{"compound": "Bi2AuRb", "space_group": "P2/m", "method": "r²SCAN+rVV10", "bulk elastic modulus [GPa]": 21}
{"compound": "ZnTi2N", "space_group": "Cmcm", "method": "r²SCAN", "bulk elastic modulus [GPa]": 165}
{"compound": "LiTeBr4", "space_group": "Cccm", "method": "r²SCAN+rVV10", "bulk elastic modulus [GPa]": 24}
{"compound": "Zn2GaPN4", "space_group": "Pmn21", "method": "r²SCAN+rVV10", "bulk elastic modulus [GPa]": 202}
{"compound": "PtRu2Nb", "space_group": "P4/mmm", "method": "r²SCAN+rVV10", "bulk elastic modulus [GPa]": 300}
{"compound": "AlY3", "space_group": "Pm-3m", "method": "r²SCAN", "bulk elastic modulus [GPa]": 48}
{"compound": "A15 Mo3Pt", "space_group": "Pm-3n", "method": "r²SCAN+rVV10", "bulk elastic modulus [GPa]": 290}
{"compound": "Ag5Mg2Li2", "space_group": "I4/mmm", "method": "r²SCAN", "bulk elastic modulus [GPa]": 62}
{"compound": "OsNiSb4", "space_group": "P2/m", "method": "r²SCAN", "bulk elastic modulus [GPa]": 109}
{"compound": "Cu5Pd2Li", "space_group": "Pbam", "method": "r²SCAN", "bulk elastic modulus [GPa]": 139}
{"compound": "Sn2Mn3Cu3Li4O16", "space_group": "C2/m", "method": "r²SCAN", "bulk elastic modulus [GPa]": 121}
{"compound": "Co2FeDy2", "space_group": "Immm", "method": "r²SCAN", "bulk elastic modulus [GPa]": 96}
{"compound": "Sn23Rh36Mn", "space_group": "R3", "method": "r²SCAN", "bulk elastic modulus [GPa]": 160}
{"compound": "Ce4PbNa4Rb7F24", "space_group": "P2", "method": "r²SCAN+U", "bulk elastic modulus [GPa]": 37}
{"compound": "AsSe2", "space_group": "C2/m", "method": "r²SCAN+D4", "bulk elastic modulus [GPa]": 27}
{"compound": "Ni2YB2", "space_group": "C2/c", "method": "r²SCAN", "bulk elastic modulus [GPa]": 173}
{"compound": "stillwellite-type LaGeBO5", "space_group": "P31", "method": "r²SCAN+rVV10", "bulk elastic modulus [GPa]": 145}
{"compound": "Zr2PdGe", "space_group": "P21/m", "method": "r²SCAN+rVV10", "bulk elastic modulus [GPa]": 143}
{"compound": "MgAl2GeN4", "space_group": "Pmn21", "method": "r²SCAN", "bulk elastic modulus [GPa]": 187}
{"compound": "Ga3Ag3Mg2", "space_group": "Pmmm", "method": "r²SCAN", "bulk elastic modulus [GPa]": 75}
{"compound": "SmNi4Sn2", "space_group": "I4/mcm", "method": "r²SCAN", "bulk elastic modulus [GPa]": 136}
{"compound": "LaThCo4", "space_group": "F-43m", "method": "GGA-PBEsol", "bulk elastic modulus [GPa]": 149}
{"compound": "GaHo2Si", "space_group": "P21/m", "method": "GGA-PBEsol", "bulk elastic modulus [GPa]": 87}
{"compound": "OsSb", "space_group": "P63/mmc", "method": "r²SCAN", "bulk elastic modulus [GPa]": 182}